When substitutional rhodium on the gallium site in indium gallium zinc oxide (P2/m, no. 10) (Ga and Zn ordered in rows, charge +1, spin 1/2, about Cs symmetry, nucleus: In with 6 O at 2.16 to 2.23 Å, 4.98 Å from the atom with the most spin, mean of 2 alike) is calculated with HSE (remark: the isotropic part lacks core polarization), the smallest-magnitude principal value of the ¹¹⁵In hyperfine tensor is 1.75 MHz, the A(¹¹⁵In) principal value (second largest in magnitude) is 1.77 MHz and the principal ¹¹⁵In hyperfine coupling constant of largest magnitude is 2.35 MHz.
We ran r2SCAN + spin-orbit coupling + Boltzmann transport with a constant mean free path on Na2HgPb (Cmcm) (r2SCAN structure, axes c < b < a) (remark: not checked against measurements) and found that its transverse orbital magnetoresistance ratio averaged over three axes for field times mean free path of 100 T nm is 5.2 %, its transverse orbital magnetoresistance ratio averaged over three axes for field times mean free path of 1000 T nm is 180 %, its orbital Δρ/ρ (B ∥ I, three-axis average, Bℓ = 100 T nm) is 2.2 % and its orbital Δρ/ρ (B ∥ I, three-axis average, Bℓ = 1000 T nm) is 42 %.
We ran rev-vdW-DF2 on the elementary step CH2OH* + * → HCHO* + H* on C54-TiSi2(111) with Si termination (remark: not checked against measurements) and found that its surface reaction energy ΔE, each adsorbate in its own cell is -0.62 eV.
When a Cl atom (bonded to Si of the surface) of reacted SiH2Cl2 (split into ClH2Si (on Si) and Cl (on Si)) on bare Si(100), with buckled dimers (p(2×2)) (coverage 0.85 per nm²) is calculated with r2SCAN+rVV10 (remark: other products may be lower), the Cl–Si(surf) bond length is 2.08 Å and the height z (z = 0 at the top heavy atom of the adsorbate-free surface) is 1.7 Å.
We ran PBE0-D3(BJ) on the gas-phase reaction Si(nPr)F3 → SiHF3 + propene (remark: not checked against measurements) and found that its enthalpy change of the reaction at 298 K is 145.2 kJ mol⁻¹ and its ΔrS(298 K, 1 bar) is 162 J/(mol K).
When the etch step *MoCl3 + *Cl → MoCl4(g) (the Mo is an adatom, and takes Cl from the terrace) on Mo(110) whose terrace holds 3.6 Cl atoms per nm² (1.12 nm² cell) is calculated with RPBE//r2SCAN+rVV10 (remark: not checked against measurements), the E_act is 0.40 eV.
When the Σ57 (871)[-111] symmetric tilt grain boundary in bcc Ta is calculated with r²SCAN (remark: this method missed its lab check), the excess energy of the grain boundary per unit area is 0.924 J/m^2 and the excess volume per area, ΔV/A is 0.05 Å.
When the reaction CH3O* + NH3* → CH3OH* + NH2* on N-terminated ε-TaN(10-11) is calculated with RPBE//rev-vdW-DF2 (remark: not checked against measurements), the surface reaction energy ΔE, each adsorbate in its own cell is 0.49 eV.
When a regular Si-Si bond with added H near the interface of nitrided SiO2 on Si(001) (1.2 Å into the Si from interface 1) is calculated with HSE (remark: one site in one model), the net spin polarization N↑ − N↓ in charge state +1 is 0.00 Bohr magnetons, the d(H–Si), shortest bond of the H atom, q = +1 is 1.626 Å and the IAO partial charge on H (charge state +1) is -0.17 e.
We ran harmonic transition-state theory on rev-vdW-DF2 on the reaction IrF6* → IrF5* + F* on Ir(111) precovered with 11.6 Al per nm² (1.03 nm² cell) (remark: this method missed its lab check on clean surfaces' barriers; the surface itself rearranges; the search may have missed a lower arrangement of the layer; no saddle was found on the path; may be too fast, as any rise to the separated fragments isn't counted; further bonds break past the saddle) and found that its log₁₀ of the surface reaction probability per collision from the gas phase at 300 °C is 0.0.
When one NO molecule in densified amorphous SiO2 (at one cell's lowest site, centred 2.82 Å from the nearest atom of the undisturbed glass, closest contact N to O 2.65 Å) is calculated with r2SCAN on r2SCAN+rVV10 geometries (remark: not checked against measurements; the glass is a bond-switching model; the search can miss sites where the gas takes an electron or reacts), the solution energy E_sol (gas-phase reference, negative = bound) is 0.10 eV.
We ran ωB97M-V//ωB97X-D3(BJ) on the gas-phase dissociation Ge(tBu)Cl3⁻ → Ge(tBu)Cl2 + Cl⁻ (remark: not checked against measurements) and found that its fragmentation energy at 0 K is 1.64 eV.